DFT results

HSE12s run on Ni2PdPtGe4 (No. 6) finished: mean density of states in a window of roughly ±0.4 eV centred on EF = 0.218 states/eV per atom
r2SCAN run on Ga4N3As (No. 6) finished: mean density of states in a window of roughly ±0.4 eV centred on EF = 0.041 states/eV per atom
HSE03 run on Mo5NbTi2 (No. 139), neutral Mo vacancy (VMo) (next to 2 Mo, 2 Nb and 4 Ti), simulation box of 32 atoms finished: mean density of states in a window of roughly ±0.4 eV centred on EF = 0.909 states/eV per atom
PBEsol run on Al2Zn2Y (No. 139) finished: mean density of states in a window of roughly ±0.4 eV centred on EF = 0.278 states/eV per atom, VRH shear modulus G = 55.71 GPa, Hill Young's modulus EH = 138.4 GPa, elastic constant C11 = 149.8 GPa, elastic constant C12 = 46.74 GPa, elastic constant C13 = 67.11 GPa
r2SCAN+SOC run on MoVTi2C4 (No. 160), Nb dopant on a Ti site (Nb_Ti) (site 1 of 2), site fraction 1/8 (remark: doubtful: the cells may differ in a second way, such as a distortion that only some of them made, so their differences needn't come from the stated change) finished: mean density of states in a window of roughly ±0.4 eV centred on EF = 0.333 states/eV per atom
r2SCAN run on AuPd5 (No. 123) finished: mean density of states in a window of roughly ±0.4 eV centred on EF = 1.406 states/eV per atom
optPBE-vdW run on fluorite-type PtAl2 (Fm-3m), Cr substituting for Al, 1 in 16 finished: mean density of states in a window of roughly ±0.4 eV centred on EF = 0.413 states/eV per atom, spin polarization around the Fermi energy = -0.71 %, total magnetic moment per cell = 3.454 Bohr magnetons, maximum site-projected spin moment = 3.139 Bohr magnetons
WC run on Fe6BSiGe (No. 174) finished: mean density of states in a window of roughly ±0.4 eV centred on EF = 0.689 states/eV per atom, spin polarization around the Fermi energy = -41.58 %, maximum site-projected spin moment = 2.169 Bohr magnetons, MAE per atom (> 0 for easy axis) = 0.008 meV per atom, E_MCA/V (easy axis positive) = 0.114 MJ/m³, μ_orb of the most magnetic element = 0.060 Bohr magnetons